Simulation summary

| Crystal | Case | Theory | Bader charge of Mo (ground state) [e] | Bader charge of Mo (with the core hole, counting its charge) [e] |
|---|---|---|---|---|
| O-covered Mo(110) (0.50 ML, threefold sites, 2×1) | surface Mo atom (bonded to O and 10 Mo, and to N of the adsorbate; 1.2 Å below the adsorbate-free surface's top heavy atom) beside adsorbed atomic N, surface coverage 0.89 nm⁻² | r2SCAN on r2SCAN+rVV10 geometries | 0.64 | 0.20 |